Calculated properties

Calculations on ZrZnAl6 in P4/mmm with r²SCAN yield a density of 3.99 g/cm³, a cohesive energy of 3.77 eV/atom and a states at Fermi level of 0.389 per eV per atom.